Computed values

| Compound | Space group | Theory | Remark | Net moment [μB/atom] |
|---|---|---|---|---|
| ScSiO3 | P41212 | r2SCAN | - | 0.0 |
| Cu2HgRuSe4 | P2/m | r²SCAN+rVV10 | - | 0.0 |
| orthorhombic B6S | - | r²SCAN+rVV10 | - | 0.0 |
| gadolinium cuprate | I4/mmm | r²SCAN+U | - | 0.0 |
| ReTc3 | Pm-3n | PBEsol | - | 0.0 |
| In3Ru2La3 | C2/m | r2SCAN | - | 0.0 |
| InLi4O2 | R-3m | r2SCAN | - | 0.0 |
| PtZr2Ge | P21/m | r2SCAN | - | 0.0 |
| AlMn2O2F3 | Pca21 | r²SCAN+U | - | 0.0 |
| Ni3Cr3V | Amm2 | r2SCAN | the magnetic order is undecided | 0.1 |
| Ca2NiCoN2 | P42/mcm | r2SCAN | - | 0.0 |
| YScMnNiIr | Pnma | r2SCAN | - | 0.0 |
| FeCoSr4N4 | Pnma | r2SCAN | - | 0.0 |
| YMg2O6P | C2/c | r²SCAN+rVV10 | - | 0.0 |
| AlScZnMgS5 | P21/m | optB86b-vdW | - | 0.0 |
| SnAl2ZnO6 | P-3m1 | r²SCAN+rVV10 | - | 0.0 |